Computed values

compound	case	theory	remark	vacuum-referenced VBM of the slab's upper half [eV]	conduction band minimum of the slab's upper half relative to vacuum [eV]
TiO2-terminated (001) surface of tetragonal SrTiO3, bare before adsorbing 9.9 HCl per nm²	1.21 nm² cell	r2SCAN+rVV10	a rebuilt layer, which a real surface needn't reach	-7.94	-5.67